the MoFeSi2(1 0 0) surface (P21, #4) (14.0 Å slab) was studied in PBEsol, where its γ_surf equals 2.98 J/m2.
Within optB88-vdW, the Zr2HfN3(10-10) surface (P-3m1, #164) (5.6 Å slab) (remark: doubtful: it includes the strain energy of another functional's geometry) is found to have a γ_surf of 2.87 J/m2.
Within LDA, the NiHfGeSi(1 0 0) surface (Pmn21, #31) (3.9 Å slab) (remark: doubtful: it includes the strain energy of another functional's geometry) is found to have a γ_surf of 1.62 J/m2.
Within r2SCAN, the GaIn4As2Sb3(11-20) surface (R3m, #160) (6.7 Å slab) (remark: doubtful: it includes the strain energy of another functional's geometry) is found to have a γ_surf of 0.50 J/m2.
The (111) surface of Ir2P (Fm-3m) (19.4 Å film) was studied in PET-OMat-S (machine-learned potential), where its γ_surf equals 1.92 J/m2.
The (100) surface of rutile SnO2 (P42/mnm) (9.5 Å film) was studied in PBEsol, where its γ_surf equals 1.30 J/m2.
Within PBE, the dicesium tin hexaiodide double perovskite(1 1 1) surface (6.7 Å slab) (remark: doubtful: it includes the strain energy of another functional's geometry) is found to have a γ_surf of 0.07 J/m2.
the B3 aluminum monophosphide(1 1 0) surface (9.7 Å slab) was studied in MS2 (remark: doubtful: it includes the strain energy of another functional's geometry), where its γ_surf equals 1.07 J/m2.
Within LDA, the SnPbSSe(11-20) surface (R3m, #160) (8.5 Å slab) is found to have a γ_surf of 0.39 J/m2.
Within revPBE+D3(BJ), the (001) surface of Cu2Zn (Cmcm) (3.7 Å film) (remark: doubtful: it includes the strain energy of another functional's geometry) is found to have a γ_surf of 2.47 J/m2.
the Al4GeO8(0 0 1) surface (C2/m, #12) (7.6 Å slab) was studied in r2SCAN, where its γ_surf equals 1.58 J/m2.
Within PBE, the Mo2WNa3O6(1 0 0) surface (C2/m, #12) (10.1 Å slab) is found to have a γ_surf of 1.21 J/m2.
The (110) surface of TiNbRu2 (Fm-3m) (4.4 Å film) was studied in PBEsol, where its γ_surf equals 2.35 J/m2.
The (11-20) surface of NiCo2SiGe (P-6m2) (5.7 Å film) was studied in PET-OMat-S (machine-learned potential), where its γ_surf equals 1.67 J/m2.
Within r2SCAN, the CsCl-type ruthenium monoaluminide(1 1 0) surface (12.6 Å slab) is found to have a γ_surf of 2.48 J/m2.
The (100) surface of BaLa2Cl8 (C2/m) (8.4 Å film) was studied in PBEsol, where its γ_surf equals 0.22 J/m2.
the FeMnCaP2(1 0 0) surface (I-4m2, #119) (3.8 Å slab) was studied in PBEsol (remark: doubtful), where its γ_surf equals 2.02 J/m2.
the Ga2InPAs2(11-20) surface (P3m1, #156) (6.1 Å slab) was studied in PBE+D3(BJ) (remark: doubtful: it includes the strain energy of another functional's geometry), where its γ_surf equals 0.76 J/m2.
Within PET-OMat-S (machine-learned potential), the hexagonal cadmium(II) telluride(10-10) surface (16.2 Å slab) is found to have a γ_surf of 0.17 J/m2.
Within vdW-DF-cx, the (100) surface of KMgSb (P4/nmm) (19.4 Å film) (remark: doubtful: it includes the strain energy of another functional's geometry) is found to have a γ_surf of 0.59 J/m2.
The (111) surface of L12 Ni3Fe (Pm-3m) (8.2 Å film) was studied in vdW-DF-cx (remark: doubtful: it includes the strain energy of another functional's geometry), where its γ_surf equals 2.74 J/m2.
Within PET-OMat-S (machine-learned potential), the FeB-type NiY(0 0 1) surface (Pnma, #62) (11.0 Å slab) is found to have a γ_surf of 1.16 J/m2.
Within PBEsol, the rock-salt zirconium(III) nitride(1 1 0) surface (Fm-3m, #225) (11.4 Å slab) (remark: doubtful: it includes the strain energy of another functional's geometry) is found to have a γ_surf of 2.86 J/m2.
The (110) surface of AlBAs2 (C2/m) (10.5 Å film) was studied in PET-MAD-S 1.6 (machine-learned potential), where its γ_surf equals 0.97 J/m2.
Within r2SCAN+rVV10, a (0 1 0) slab of MgSiP2 (magnesium silicon diphosphide) (Pna21, #33) (12.1 Å slab) (remark: doubtful: it includes the strain energy of another functional's geometry) is found to have a γ_surf of 0.89 J/m2.
the ZnHgCdS3(0 1 0) surface (Imm2, #44) (4.0 Å slab) was studied in PET-OMAD-S+D3(BJ) (machine-learned potential), where its γ_surf equals 0.53 J/m2.
Within SevenNet-l3i5 (machine-learned potential), the NbBiLi2O6(11-20) surface (R-3, #148) (7.9 Å slab) is found to have a γ_surf of 0.87 J/m2.
A (0 1 0) slab of Ta2O5 (ditantalum pentoxide) (Pmmn, #59) (6.5 Å slab) was studied in SevenNet-l3i5 (machine-learned potential), where its γ_surf equals 0.71 J/m2.
Within WC, the (100) surface of Mg4ZnO5 (C2/m) (12.9 Å film) (remark: doubtful: it includes the strain energy of another functional's geometry) is found to have a γ_surf of 3.44 J/m2.
Within LDA, the TiAsTe(1 0 0) surface (Immm, #71) (3.5 Å slab) (remark: doubtful: it includes the strain energy of another functional's geometry) is found to have a γ_surf of 0.94 J/m2.
the Rh3W(0001) surface (P63/mmc, #194) (4.3 Å slab) was studied in PBE, where its γ_surf equals 2.44 J/m2.
Within PET-OMat-S (machine-learned potential), the Ni2CoSi6(10-10) surface (P-3m1, #164) (13.0 Å slab) is found to have a γ_surf of 1.47 J/m2.